| Formula | Symmetry | System | Theory | Electron affinity [eV] |
|---|---|---|---|---|
| orthorhombic CaHfO3(010) surface | Pnma, #62 | terminated by CaO over O, from the bulk band edges | hybrid DFT (HSE06) | -0.52 |